Calculated properties

Formula; Case; Theory; Remark; Isotropic hyperfine parameter A_iso of ¹⁴N [MHz]; ¹⁴N anisotropic hyperfine constant b (A∥ = a + 2b) [MHz]
wurtzite aluminum nitride; Ga_Al–Zr_Al, charge 0, spin 1/2, about Cs symmetry, nucleus: N with 2 Al at 1.86 Å, 1 Ga at 1.92 Å and 1 Zr at 2.20 Å, 2.2 Å from the atom with the most spin; r2SCAN on HSE06 geometries; in a test radical the isotropic part was over 25% off the all-electron value; -0.73; 1.06